the surface reaction CF3C(O)2CHC(CF3)O_ads → CHC(CF3)O_ads + CF3C(O)O_ads over Ru(0001) was studied in harmonic transition-state theory on RPBE//rev-vdW-DF2, where its log10(kf/s⁻¹) at 200 °C equals 11.8, its log10(kf/s⁻¹) at 300 °C equals 12.1, its log10(kf/s⁻¹) at 400 °C equals 12.3 and its log10 of the backward rate constant in site⁻¹ s⁻¹ at 300 °C and unit coverages equals -1.2. the reaction MoF6* → MoF5* + F* on Mo(110) precovered with 10.7 NH per nm² (1.12 nm² cell) was studied in harmonic transition-state theory on r²SCAN+rVV10//rev-vdW-DF2 (remark: the same calculation in rev-vdW-DF2 missed its lab check on clean surfaces' barriers; DFT didn't follow the whole path; may be too fast, as any rise to the separated fragments isn't counted), where its log10(kf/s⁻¹) at 200 °C equals 2.6, its log10(kf/s⁻¹) at 300 °C equals 4.0 and its log10(kf/s⁻¹) at 400 °C equals 5.0.